First-principles data

Q: What does MACE-MPA-0 (machine-learned potential) give for hafnium titanium tin oxide (HfTi2SnO8) (space group P3m1, no. 156) (remark: doubtful: the cell and its end members may not have kept one structure)?
A: The mixing energy relative to HfTi3O8 and HfSn3O8 in the P3m1 structure is -17.62 meV/atom.